[r2SCAN+rVV10] clean TiN(100) surface, inhibitor layer of butylsilane (bound by SiH3(nBu) → SiC4H11* + ½ H2), A = 1.78 nm², θ = 0.6 molecules nm⁻²: surface coverage θ from the molecules' van der Waals radii = 0.21, largest gap diameter = 10.4 Å, average layer height above the surface, taken at the molecules' uppermost atoms = 4.6 Å
[r2SCAN+rVV10] clean Mo(110) surface, inhibitor layer of pyrrole (bound by pyrrole → C4H4N* + ½ H2), A = 1.54 nm², θ = 0.7 molecules nm⁻²: surface coverage θ from the molecules' van der Waals radii = 0.18, largest gap diameter = 9.2 Å, average layer height above the surface, taken at the molecules' uppermost atoms = 3.0 Å
[r2SCAN+rVV10] bare Cu(111), inhibitor layer of butyl(dimethylamino)dimethylsilane (bound by SiMe2(nBu)(NMe2) → SiC8H20N* + ½ H2), 1.48 nm² cell, 0.7 molecules per nm²: surface coverage θ from the molecules' van der Waals radii = 0.39, largest gap diameter = 6.5 Å, average layer height above the surface, taken at the molecules' uppermost atoms = 5.4 Å
[r2SCAN+rVV10] a-TiO₂ (4.1 OH/nm²), inhibitor layer of acetic acid (bound by AcOH + OH* → C2H3O2* + H2O), A = 1.46 nm², θ = 0.7 molecules nm⁻² (remark: one patch of a glass that a learned potential made): surface coverage θ from the molecules' van der Waals radii = 0.11, largest gap diameter = 10.5 Å, average layer height above the surface, taken at the molecules' uppermost atoms = 3.0 Å
[r2SCAN+rVV10] a-Al₂O₃ (7.2 OH/nm²), full inhibitor layer of 1,3-dimethylimidazol-2-ylidene (bound by IMe → IMe*), A = 1.11 nm², θ = 0.9 molecules nm⁻² (remark: one more molecule would fit; one patch of a glass that a learned potential made; the slab has a lower form): surface coverage θ from the molecules' van der Waals radii = 0.27, largest gap diameter = 7.6 Å, average layer height above the surface, taken at the molecules' uppermost atoms = 3.9 Å
[r2SCAN+rVV10] clean Ru(0001) surface, inhibitor layer of butanal (bound by butanal → C4H7O* + ½ H2), A = 1.57 nm², θ = 0.6 molecules nm⁻²: surface coverage θ from the molecules' van der Waals radii = 0.18, largest gap diameter = 9.6 Å, average layer height above the surface, taken at the molecules' uppermost atoms = 4.6 Å
[r2SCAN+rVV10] amorphous Si₃N₄ with surface densities of 4.3 NH₂ and 4.3 NH per nm², inhibitor layer of CF3C2H4SH (bound by CF3C2H4SH + NH2* → C3H4SF3* + NH3), A = 1.16 nm², θ = 0.9 molecules nm⁻² (remark: one patch of a glass that a learned potential made; the slab has a lower form; this layer may not form): surface coverage θ from the molecules' van der Waals radii = 0.27, largest gap diameter = 8.1 Å, average layer height above the surface, taken at the molecules' uppermost atoms = 3.3 Å
[r2SCAN+rVV10] non-crystalline HfO₂ with an areal fluorine density of 6.7 atoms nm⁻², inhibitor layer of (dimethylamino)trimethylsilane (bound by SiMe3(NMe2) + F* → C2H6N* + SiC3H9F), A = 1.19 nm², θ = 0.8 molecules nm⁻² (remark: one patch of a glass that a learned potential made; the slab has a lower form; this layer may not form): surface coverage θ from the molecules' van der Waals radii = 0.18, largest gap diameter = 9.2 Å, average layer height above the surface, taken at the molecules' uppermost atoms = 1.4 Å
[r2SCAN+rVV10] amorphous Ta2O5 with 4.7 OH per nm², inhibitor layer of trimethoxy(propyl)silane (bound by Si(nPr)(OMe)3 + H* → SiC5H13O2* + CH4O), 1.27 nm² cell, 0.8 molecules per nm² (remark: one patch of a glass that a learned potential made; the slab has a lower form): surface coverage θ from the molecules' van der Waals radii = 0.36, largest gap diameter = 7.2 Å, average layer height above the surface, taken at the molecules' uppermost atoms = 3.0 Å
[r2SCAN+rVV10] methylated amorphous SiO2 (a model of SiOCH), with 2.8 Si-CH3 and 1.4 OH per nm², full inhibitor layer of butylphosphonic acid (bound by BuPO3H2 + OH* → PC4H10O3* + H2O), 1.45 nm² cell, 0.7 molecules per nm² (remark: another form might fill its gaps; one patch of a glass that a learned potential made; the slab may have a lower form): surface coverage θ from the molecules' van der Waals radii = 0.27, largest gap diameter = 8.3 Å, average layer height above the surface, taken at the molecules' uppermost atoms = 2.3 Å
[r2SCAN+rVV10] hydroxylated m-ZrO₂(1̄11) with 4.5 bridging OH/nm², full inhibitor layer of butylphosphonic acid (bound by BuPO3H2 + OH* → PC4H10O3* + H2O), A = 1.33 nm², θ = 4.5 molecules nm⁻² (remark: some protons have moved): surface coverage θ from the molecules' van der Waals radii = 0.98, largest gap diameter = 0.8 Å, average layer height above the surface, taken at the molecules' uppermost atoms = 6.8 Å
[r2SCAN+rVV10] clean (001) surface of C54-type TiSi₂, inhibitor layer of pyridine (bound by pyridine → C5H4N* + H*), A = 1.57 nm², θ = 0.6 molecules nm⁻² (remark: the slab has a lower form): surface coverage θ from the molecules' van der Waals radii = 0.19, largest gap diameter = 10.8 Å, average layer height above the surface, taken at the molecules' uppermost atoms = 4.3 Å
[r2SCAN+rVV10] hydroxylated hexagonal La₂O₃(0001) slab with a surface OH concentration of 10.0 nm⁻², inhibitor layer of aniline (bound by aniline + OH* → C6H6N* + H2O), A = 1.20 nm², θ = 0.8 molecules nm⁻² (remark: sensitive to the site; the slab has a lower form): surface coverage θ from the molecules' van der Waals radii = 0.28, largest gap diameter = 7.1 Å, average layer height above the surface, taken at the molecules' uppermost atoms = 3.6 Å